DFT results

The (11-20) face of Zn2Au2CaSr (P-3m1) (film thickness 11.3 Å) was studied in BEEF-vdW, where its average DOS within approximately ±0.2 eV of the Fermi level equals 0.543 states/eV per atom.

Within WC, Ag3Pt (I4/mmm) is found to have an average DOS within approximately ±0.2 eV of the Fermi level of 0.296 states/eV per atom and a Fermi velocity averaged over the Fermi surface of 9.138 10⁵ m/s.

The (10-10) face of Zn2PtY3 (P-3m1) (film thickness 8.5 Å) was studied in DFT-PBEsol, where its average DOS within approximately ±0.2 eV of the Fermi level equals 0.783 states/eV per atom.

The (111) face of L12 Cu3Pt (film thickness 10.6 Å) was studied in DFT-r2SCAN, where its average DOS within approximately ±0.2 eV of the Fermi level equals 0.353 states/eV per atom.

Within DFT (LDA), the (100) face of InAu2Ni (I4/mmm) (film thickness 4.0 Å) is found to have an average DOS within approximately ±0.2 eV of the Fermi level of 0.621 states/eV per atom.

The (110) face of AgMg2Ca3 (P4/mmm) (film thickness 5.2 Å) was studied in DFT-HSE06, where its average DOS within approximately ±0.2 eV of the Fermi level equals 0.622 states/eV per atom.

The (110) surface of Ti4Rh5Al (P4/mmm) (4.1 Å film) was studied in DFT-HSE06, where its average DOS within approximately ±0.2 eV of the Fermi level equals 0.614 states/eV per atom.

Rb4Hg2O (C2/m) was studied in DFT-HSE06, where its average DOS within approximately ±0.2 eV of the Fermi level equals 0.295 states/eV per atom.

InZnScY (F-43m) was studied in DFT-HSE06, where its average DOS within approximately ±0.2 eV of the Fermi level equals 0.523 states/eV per atom and its Fermi velocity averaged over the Fermi surface equals 4.390 10⁵ m/s.

Within DFT (LDA), a (100) film of MgMnGe (about 8 Å thick, with Ga for the outermost Mg) is found to have an average DOS within approximately ±0.2 eV of the Fermi level of 0.539 states/eV per atom, a spin polarisation of the electronic states near the Fermi level of 12.36 % and a maximum spin magnetic moment on a single atom of 3.446 Bohr magnetons.

Within vdW-DF3-opt1, the (110) face of Pd4Te (P-421c) (film thickness 15.2 Å) is found to have an average DOS within approximately ±0.2 eV of the Fermi level of 0.792 states/eV per atom.

The (11-20) surface of PdAuIn (R-3m) (6.6 Å film) was studied in DFT-r2SCAN, where its average DOS within approximately ±0.2 eV of the Fermi level equals 0.315 states/eV per atom.

Within DFT-r2SCAN, InZnF6 (R-3) is found to have an average DOS within approximately ±0.2 eV of the Fermi level of 0.856 states/eV per atom.

Within HSE12s, the (10-10) surface of Y3NiAl3Ge2 (P-62m) (17.9 Å film) is found to have an average DOS within approximately ±0.2 eV of the Fermi level of 0.349 states/eV per atom.

Within DFT-r2SCAN, the (010) face of Pd4Pt5 (Immm) (film thickness 4.1 Å) is found to have an average DOS within approximately ±0.2 eV of the Fermi level of 2.559 states/eV per atom.

The (110) face of InAu2Th (Fm-3m) (film thickness 12.5 Å) was studied in rev-vdW-DF2, where its average DOS within approximately ±0.2 eV of the Fermi level equals 0.599 states/eV per atom.

Within DFT-r2SCAN, the (100) face of Ga3MgCa (I-4m2) (film thickness 4.2 Å) is found to have an average DOS within approximately ±0.2 eV of the Fermi level of 0.386 states/eV per atom.

Within vdW-DF-cx, the (11-20) face of Mo3TaC2N2 (P-6m2) (film thickness 7.2 Å) is found to have an average DOS within approximately ±0.2 eV of the Fermi level of 0.486 states/eV per atom.

The (110) face of CuAuNi2 (P4mm) (film thickness 5.7 Å) was studied in DFT-HSE06, where its average DOS within approximately ±0.2 eV of the Fermi level equals 0.244 states/eV per atom, its spin polarisation of the electronic states near the Fermi level equals 0.99 % and its maximum spin magnetic moment on a single atom equals 1.013 Bohr magnetons.

Within DFT-HSE06, the (111) face of Ni6BSn2 (Fm-3m) (film thickness 13.0 Å) is found to have an average DOS within approximately ±0.2 eV of the Fermi level of 0.435 states/eV per atom.

Within DFT-PBEsol, the (100) surface of HfNbSn (I4/mmm) (6.0 Å film) is found to have an average DOS within approximately ±0.2 eV of the Fermi level of 1.257 states/eV per atom.

The (10-11) face of hcp ruthenium (P63/mmc) (film thickness 10.2 Å) was studied in DFT (LDA), where its average DOS within approximately ±0.2 eV of the Fermi level equals 1.070 states/eV per atom.

Within DFT (LDA), Ti2In2N (R-3m) is found to have an average DOS within approximately ±0.2 eV of the Fermi level of 0.577 states/eV per atom.

IrFe7 (I4/mmm) was studied in DFT-PBEsol, where its average DOS within approximately ±0.2 eV of the Fermi level equals 0.899 states/eV per atom, its spin polarisation of the electronic states near the Fermi level equals 29.69 %, its VRH shear modulus G equals 95.70 GPa, its Hill-averaged Young's modulus equals 249.6 GPa, its c11 equals 353.5 GPa and its c12 equals 104.1 GPa.